Computed values

formula  system  theory  remark  result
cluster of 5 Ti atoms on the bare GaN(10-10) surface  lowest form found, unreacted with the surface  rev-vdW-DF2  the same calculation in r2SCAN+rVV10 missed its lab check; the intact adatom is only metastable; rests on an intact structure that is metastable against reacting with the surface  −E_form per atom of the adsorbed cluster, relative to isolated adatoms (positive = stable) -0.08 eV; E_detach (one atom to an isolated adatom) -0.39 eV
Fe_5/CoSi2(111) (bare, Si-Co-Si-terminated)  lowest form found, unreacted with the surface  r2SCAN+rVV10  this method missed its lab check; the flat form isn't level  −E_form per atom of the adsorbed cluster, relative to isolated adatoms (positive = stable) -0.87 eV; E_detach (one atom to an isolated adatom) -1.67 eV; energy per atom above the bulk-metal reference 0.20 eV; average binding energy per atom of the supported cluster, free-atom reference (positive = bound) 4.69 eV; splitting energy into 3-atom + 2-atom adsorbed clusters -0.55 eV
cluster of 4 In atoms on the bare GaAs(110) surface  lowest form found, unreacted with the surface  DFT (PBEsol)  the same calculation in r2SCAN+rVV10 missed its lab check; the flat form isn't level  −E_form per atom of the adsorbed cluster, relative to isolated adatoms (positive = stable) 0.32 eV; E_detach (one atom to an isolated adatom) 0.49 eV; average binding energy per atom of the supported cluster, free-atom reference (positive = bound) 2.40 eV; splitting energy into 2-atom + 2-atom adsorbed clusters 0.54 eV
Sb_5 on OH-covered monoclinic HfO2(-111) (terminal OH: 2.3 nm⁻², bridging OH: 2.3 nm⁻²)  lowest form found, unreacted with the surface  rev-vdW-DF2  the same calculation in r2SCAN+rVV10 missed its lab check  −E_form per atom of the adsorbed cluster, relative to isolated adatoms (positive = stable) 1.51 eV; E_detach (one atom to an isolated adatom) 1.00 eV; average binding energy per atom of the supported cluster, free-atom reference (positive = bound) 2.46 eV; splitting energy into 3-atom + 2-atom adsorbed clusters 1.29 eV
clean m-ZrO2(-111) surface with an adsorbed Mo_6 cluster  lowest form found, unreacted with the surface  rev-vdW-DF2  the same calculation in r2SCAN+rVV10 missed its lab check; rests on an intact structure that is metastable against reacting with the surface  −E_form per atom of the adsorbed cluster, relative to isolated adatoms (positive = stable) 2.69 eV; E_detach (one atom to an isolated adatom) 3.53 eV
Co_5 on Si(111) terminated with 1 ML CH3, counted as one CH3 per top Si atom  lowest form found, unreacted with the surface  DFT (PBEsol)  the same calculation in r2SCAN+rVV10 missed its lab check; may include a change of the surface itself; an atom lies within the surface; the lowest form lies wholly beneath the top layer; a cluster changed between flat and heaped in this method; the flat form isn't level  −E_form per atom of the adsorbed cluster, relative to isolated adatoms (positive = stable) 0.82 eV; E_detach (one atom to an isolated adatom) 1.35 eV; energy per atom above the bulk-metal reference 0.36 eV; average binding energy per atom of the supported cluster, free-atom reference (positive = bound) 5.46 eV; splitting energy into 3-atom + 2-atom adsorbed clusters 2.22 eV
2-atom Ru nanocluster on Mo(110) with O occupying threefold hollows in a (2×1) superstructure at 50% of a monolayer  lowest form found, including any reaction with the surface  DFT (PBEsol)  the same calculation in r2SCAN+rVV10 missed its lab check; may include a change of the surface itself; it reacts with the surface, and a lower structure may well be missing  −E_form per atom of the adsorbed cluster, relative to isolated adatoms (positive = stable) 0.22 eV
Fe_2 on bare β-Mo2N-type tetragonal W2N(001)  lowest form found, including any reaction with the surface  RPBE  the same calculation in r2SCAN+rVV10 missed its lab check; it reacts with the surface, and a lower structure may well be missing; its magnetic state differs between methods; the surface is metastable, as it has a lower form  −E_form per atom of the adsorbed cluster, relative to isolated adatoms (positive = stable) -0.11 eV; energy per atom above the bulk-metal reference 0.06 eV; average binding energy per atom of the supported cluster, free-atom reference (positive = bound) 4.21 eV